orthorhombic KCsBrI [Pmm2], neutral Br monovacancy (VBr), biaxially strained by +1% in the (100) plane (ordered-cell indices), supercell of 32 atoms
functional: HSE06
calculated largest E_g near the Fermi energy: 4.254 eV
largest atomic spin magnetic moment: 0.013 μ_B